Calculated properties

Compound & Case & Method & Remark & ΔE$_{seg}$ for the lowest-energy segregation site, bulk W interstitial reference (negative = attractive) [eV] \\
\hline
B at the Σ19 symmetric tilt grain boundary of bcc W with boundary plane (116) and tilt axis [1-10] & 0.62 nm² per solute atom & GGA-PBEsol & the same calculation in r2SCAN missed its lab check & -4.00 \\